We ran r²SCAN on a Hf<sub>2</sub>NiAg<sub>3</sub>(1 1 0) slab in P4mm (thickness t = 4.8 Å) and found that its density of electronic states g(E) within roughly 0.2 eV on either side of the Fermi level is 0.721 states/eV per atom.

We ran HISS on an Y<sub>2</sub>ZrZn<sub>3</sub>(10-10) slab in P-3m1 (thickness t = 4.2 Å) and found that its density of electronic states g(E) within roughly 0.2 eV on either side of the Fermi level is 0.967 states/eV per atom.

We ran MS0 on an In<sub>5</sub>PAs<sub>4</sub>(1 0 0) slab in I4/mmm (thickness t = 7.9 Å) (remark: doubtful) and found that its density of electronic states g(E) within roughly 0.2 eV on either side of the Fermi level is 0.453 states/eV per atom.

We ran DFT-LDA on a Co<sub>3</sub>Zn(11-20) slab in P-6m2 (thickness t = 7.5 Å) and found that its density of electronic states g(E) within roughly 0.2 eV on either side of the Fermi level is 1.097 states/eV per atom and its largest atomic spin magnetic moment is 1.867 μ_B.

When an YbZnPb(10-10) slab in P6<sub>3</sub>mc (thickness t = 4.1 Å) is calculated with GAM (remark: doubtful), the density of electronic states g(E) within roughly 0.2 eV on either side of the Fermi level is 0.716 states/eV per atom.

When a sheet of TaSn<sub>4</sub>S<sub>5</sub>Se<sub>5</sub> in Cm (2 ML) is calculated with DFT-LDA, the density of electronic states g(E) within roughly 0.2 eV on either side of the Fermi level is 0.119 states/eV per atom.

When MgTiZn in P4/nmm is calculated with r2SCAN+D3(BJ), the density of electronic states g(E) within roughly 0.2 eV on either side of the Fermi level is 0.582 states/eV per atom.

When an Y<sub>4</sub>CoPd(0 0 1) slab in C2/c (thickness t = 10.2 Å) is calculated with r²SCAN, the density of electronic states g(E) within roughly 0.2 eV on either side of the Fermi level is 1.008 states/eV per atom.

We ran HSE on a WInO<sub>4</sub>(0 1 0) slab in Cmmm (thickness t = 14.1 Å) and found that its density of electronic states g(E) within roughly 0.2 eV on either side of the Fermi level is 0.241 states/eV per atom.

We ran GGA-PBEsol on a BaIrGe(0 0 1) slab in P2<sub>1</sub>3 (thickness t = 6.7 Å) and found that its density of electronic states g(E) within roughly 0.2 eV on either side of the Fermi level is 0.458 states/eV per atom.

When a Pt<sub>2</sub>CuZn(1 0 0) slab in I4/mmm (thickness t = 9.9 Å) is calculated with LDA (VWN), the density of electronic states g(E) within roughly 0.2 eV on either side of the Fermi level is 0.359 states/eV per atom.

We ran r2SCAN+SOC on a CaMg<sub>5</sub>Ga<sub>2</sub>(0 1 0) slab in Immm (thickness t = 12.6 Å) (remark: doubtful) and found that its density of electronic states g(E) within roughly 0.2 eV on either side of the Fermi level is 0.388 states/eV per atom.

We ran DFT-LDA on CsNdS<sub>2</sub> in R-3m and found that its density of electronic states g(E) within roughly 0.2 eV on either side of the Fermi level is 3.375 states/eV per atom, its avg. Fermi velocity v<sub>F</sub> is 0.304 10⁵ m/s, its degree of spin polarisation around E<sub>F</sub> is 100 % and its largest atomic spin magnetic moment is 3.077 μ_B.

We ran r²SCAN on a PdTi<sub>2</sub>Ge<sub>2</sub>(1 0 0) slab in P4/mbm (thickness t = 9.6 Å) and found that its density of electronic states g(E) within roughly 0.2 eV on either side of the Fermi level is 0.889 states/eV per atom.

We ran r2SCAN-L on Ta<sub>2</sub>Ru in P4/mmm and found that its density of electronic states g(E) within roughly 0.2 eV on either side of the Fermi level is 0.819 states/eV per atom.

When the (010) surface of Mn2Ag2AlS6 in C2/m (15.2 Å film) is calculated with r²SCAN, the density of electronic states g(E) within roughly 0.2 eV on either side of the Fermi level is 0.220 states/eV per atom, the degree of spin polarisation around E<sub>F</sub> is 58.39 % and the largest atomic spin magnetic moment is 3.569 μ_B.

We ran DFT-LDA on a Ta<sub>4</sub>Mo<sub>3</sub>(1 0 0) slab in C2/m (thickness t = 15.2 Å) and found that its density of electronic states g(E) within roughly 0.2 eV on either side of the Fermi level is 0.803 states/eV per atom.

When a MgZn2-type YRu<sub>2</sub>(10-10) slab (thickness t = 9.0 Å) is calculated with r²SCAN, the density of electronic states g(E) within roughly 0.2 eV on either side of the Fermi level is 1.221 states/eV per atom.

When a Pt<sub>2</sub>CuGa(1 0 0) slab in I4/mmm (thickness t = 9.9 Å) is calculated with r²SCAN (remark: doubtful), the density of electronic states g(E) within roughly 0.2 eV on either side of the Fermi level is 0.376 states/eV per atom.

When TaSn in P2<sub>1</sub>3 is calculated with optB88-vdW, the density of electronic states g(E) within roughly 0.2 eV on either side of the Fermi level is 0.399 states/eV per atom.

We ran GGA-PBEsol on the (0001) surface of Ta2WCo9 in P-3m1 (18.6 Å film) and found that its density of electronic states g(E) within roughly 0.2 eV on either side of the Fermi level is 1.155 states/eV per atom.

We ran r2SCAN+D3(BJ)-ATM on ScAgGa in Immm and found that its density of electronic states g(E) within roughly 0.2 eV on either side of the Fermi level is 0.623 states/eV per atom.

When a MgLa<sub>2</sub>Al(1 1 0) slab in P4/mmm (thickness t = 8.0 Å) is calculated with r²SCAN (remark: doubtful: the cells may differ in a second way, such as a distortion that only some of them made, so their differences needn't come from the stated change), the density of electronic states g(E) within roughly 0.2 eV on either side of the Fermi level is 0.905 states/eV per atom.

When the (11-20) surface of RbMoTeO6 in P312 (8.0 Å film) is calculated with GGA-PBEsol, the density of electronic states g(E) within roughly 0.2 eV on either side of the Fermi level is 0.211 states/eV per atom.

We ran r²SCAN on a PdAuSnBi(11-20) slab in P3m1 (thickness t = 4.3 Å) and found that its density of electronic states g(E) within roughly 0.2 eV on either side of the Fermi level is 0.495 states/eV per atom.

When Ti3Nb2Ru5 in P2/m is calculated with r²SCAN, the density of electronic states g(E) within roughly 0.2 eV on either side of the Fermi level is 0.621 states/eV per atom.

When PtPd<sub>2</sub>Au in R-3m is calculated with r2SCAN+SOC, the density of electronic states g(E) within roughly 0.2 eV on either side of the Fermi level is 1.276 states/eV per atom and the avg. Fermi velocity v<sub>F</sub> is 3.049 10⁵ m/s.

We ran r²SCAN on a (110) film of Fr<sub>3</sub>Bi (t ≈ 10 Å, outermost Fr atoms replaced with Li) (remark: doubtful) and found that its density of electronic states g(E) within roughly 0.2 eV on either side of the Fermi level is 0.568 states/eV per atom.

We ran HSEsol on a Fe<sub>2</sub>Co(11-20) slab in P-6m2 (thickness t = 6.1 Å) and found that its density of electronic states g(E) within roughly 0.2 eV on either side of the Fermi level is 0.295 states/eV per atom, its degree of spin polarisation around E<sub>F</sub> is -27.16 % and its largest atomic spin magnetic moment is 3.238 μ_B.

When a RuPt<sub>4</sub>Pd<sub>3</sub>(1 0 0) slab in I4/mmm (thickness t = 7.7 Å) is calculated with r²SCAN, the density of electronic states g(E) within roughly 0.2 eV on either side of the Fermi level is 1.639 states/eV per atom.

When the (0001) surface of MnPt3Sb8 in R-3 (7.4 Å film) is calculated with r²SCAN (remark: not the ground state), the density of electronic states g(E) within roughly 0.2 eV on either side of the Fermi level is 0.526 states/eV per atom, the degree of spin polarisation around E<sub>F</sub> is -14.38 % and the largest atomic spin magnetic moment is 3.013 μ_B.

When a CaIrNiP<sub>2</sub>(1 0 0) slab in I-4m2 (thickness t = 3.9 Å) is calculated with GGA-PBEsol, the density of electronic states g(E) within roughly 0.2 eV on either side of the Fermi level is 0.703 states/eV per atom.